{"formula": "the reaction Al(N(CH3)2)(Cp)* → Al(Cp)* + N(CH3)2* on Al/Cu-terminated η2-CuAl(001) (axes b < c < a)", "xc": "RPBE//rev-vdW-DF2", "remark": "no saddle was found on the path", "proposed-path barrier height above the adsorbed initial state [eV]": 0.53}
{"formula": "Pt(CH3)_ads → Pt_ads + CH3_ads on platinum (111)", "xc": "rev-vdW-DF2", "remark": "this method missed its lab check; the barrier may be far too high, as the top wasn't joined to the reactant; no saddle, as the path falls straight to the products", "proposed-path barrier height above the adsorbed initial state [eV]": 0.64}
{"formula": "reaction Ru(chd)(CO)3* → Ru(chd)(CO)2* + CO* on Ru(10-15) precovered with 11.8 H per nm²", "case": "1.69 nm² cell, chd: 1,3-cyclohexadiene", "xc": "rev-vdW-DF2", "remark": "this method missed its lab check on clean surfaces' barriers; an adsorbed state may be short-lived; no saddle, as the path falls straight to the products; the top lies below the separated reactants or products", "proposed-path barrier height above the adsorbed initial state [eV]": -0.09}